Task: estimate the PBE result for a (110)-oriented surface of palladium (slab thickness = 9.8 Å).
Answer: mean nearest-neighbor separation 2.727 Å, slab thickness between the outermost nuclei 8.195 Å and minimum nearest-neighbour distance 2.714 Å

Q: What does LDA give for Bi replacing Se (next to 3 Mo) in MoSe<sub>4</sub>W (#187) (1 of 16 replaced) (remark: doubtful)?
A: The total spin magnetic moment of the cell is 0.001 μB and the maximum atom-resolved spin moment is 0.000 μB.

Task: estimate the PBE result for a (101)-oriented surface of bismuth oxyselenide (#139) (slab thickness = 3.7 Å).
Answer: γ<sub>surf</sub> 0.3 J/m²

Task: estimate the r2SCAN result for a (010)-oriented surface of sodium plumbite (#19) (slab thickness = 13.5 Å) (remark: doubtful: it includes the strain energy of another functional's geometry).
Answer: γ<sub>surf</sub> 0.8 J/m²